DFT results

compound, symmetry, functional, formation energy from the elements [eV atom⁻¹]
Sn6PtBa2, No. 164, r2SCAN meta-GGA, -0.58